## hexagonal C1 Ca1 F1 K1 O3 (P-6m2, No. 187), (0001) biaxial strain, ε = -1%
vdW-DF-cx results
mean electron effective mass: 0.61 m_e

## tetragonal ordered Sr0.5Ca0.5SnO3 (P4/mmm, No. 123), constrained to the SrPbSn2O6 lattice
PBE results
mean electron effective mass: 0.13 m_e

## Mn2YNbO6 (Cc)
r2SCAN results
remark: doubtful
mean electron effective mass: 3.34 m_e

## monoclinic O4 S1 Zn2 (P2/c, No. 13)
LDA results
mean electron effective mass: 0.39 m_e

## orthorhombic Ba1 Mg1 O7 Te2 (Ama2, No. 40), uniaxial strain ε = +1.5% along [100]
PBEsol results
mean electron effective mass: 1.12 m_e

## tetragonal ordered Ba0.5Sr0.5ZrO3 (P4/mmm, No. 123)
TPSS results
mean electron effective mass: 0.50 m_e

## cubic Ge2 O7 Ta2 (Fd-3m, No. 227)
PBE results
remark: doubtful
mean electron effective mass: 0.94 m_e

## Si3GeN4SeO (P1), -0.75% biaxial strain in the (100) plane
PBE+D3(BJ) results
mean electron effective mass: 0.69 m_e

## trigonal In1 O4 P1 (P3121, No. 152)
r2SCAN results
mean electron effective mass: 0.49 m_e

## trigonal Se10 Sn4 Zr1 (P-3m1, No. 164), constrained to the Sn4GeSe10 lattice
optB88-vdW results
remark: doubtful: the gap is so narrow that the bands may be inverted
mean electron effective mass: 0.40 m_e

## tetragonal ordered Cs0.5Rb0.5Cl0.5I0.5 (P4mm, No. 99), (001) biaxial strain, ε = -3.6%
optB88-vdW results
mean electron effective mass: 0.37 m_e

## tetragonal Ba2 Hf1 O6 Pb1 (P4/mmm, No. 123)
AM05 results
remark: doubtful: the gap is so narrow that the bands may be inverted
mean electron effective mass: 0.16 m_e

## Ga4SeS3 (P3m1), +0.5% biaxial strain in the (0001) plane
r2SCAN+D3(BJ) results
mean electron effective mass: 0.53 m_e

## rhombohedral As1 Li2 O6 Ta1 (R3, No. 146)
PW91 results
mean electron effective mass: 0.72 m_e

## tetragonal ordered HfSn0.5Si0.5O4 (I-4m2, No. 119), (001) biaxial strain, ε = +3%
LDA results
mean electron effective mass: 0.57 m_e

## monoclinic ordered Sn0.125Si0.875C (Cm, No. 8), -4.5% [001] uniaxial strain, lateral dimensions fixed
PBE results
mean electron effective mass: 0.37 m_e

## β-Ge3N4
PBE results
mean electron effective mass: 0.23 m_e

## orthorhombic ordered W0.75Mo0.25Se2 (Imm2, No. 44)
GFN1-xTB (tight binding) results
remark: doubtful
mean electron effective mass: 0.72 m_e

## rhombohedral ordered BiSbSe1.5S0.5Te (R3m, No. 160)
PBEsol+D3(BJ) results
mean electron effective mass: 0.14 m_e

## Pb2TiSiO6 (P4/mmm)
vdW-DF-C09 results
remark: doubtful
mean electron effective mass: 0.60 m_e

## rhombohedral Ge3 N8 Zr3 (R3, No. 146)
PBE results
mean electron effective mass: 0.35 m_e

## Ge3Sn3N8 (Imm2)
PBE results
remark: doubtful: the gap is so narrow that the bands may be inverted
mean electron effective mass: 0.10 m_e

## tetragonal ordered Si0.5Ge0.5O2 (P-421m, No. 113)
AM05 results
mean electron effective mass: 0.33 m_e

## trigonal O6 P1 Pb1 Sb1 (P312, No. 149), constrained to the SbPbAsO6 lattice
PBE results
mean electron effective mass: 0.37 m_e

## rhombohedral ordered Cs0.5Na0.5F (R-3m, No. 166)
PW91 results
mean electron effective mass: 0.44 m_e

## AlB7N8 (Pmm2), at 1 GPa
LDA results
mean electron effective mass: 0.56 m_e

## tetragonal Mg1 O2 Pb1 (P4mm, No. 99), constrained to the MgSnO2 lattice
PBE+D3(BJ) results
mean electron effective mass: 0.55 m_e

## tetragonal Cs3 Nb1 O8 (I-42m, No. 121), constrained to the Rb3NbO8 lattice
PBE results
mean electron effective mass: 1.96 m_e

## ZnSnO3 (C2/m), +0.75% shear strain between [100] and [010]
PBE results
mean electron effective mass: 0.16 m_e

## marcasite-type RuAs2 (Pnnm, No. 58), uniaxial strain ε = +0.75% along [010]
PBE+SOC results
mean electron effective mass: 0.83 m_e

## 39R-SiC, uniaxial strain ε = +0.75% along [0001]
PBEsol results
mean electron effective mass: 0.48 m_e
experiment: unstrained SiC (α, wurtzite, P63mc): electron mass = 0.6 m_e

## monoclinic Na1 Sb1 (P21/c, No. 14), uniaxial strain ε = -3% along [100]
PBE results
mean electron effective mass: 0.25 m_e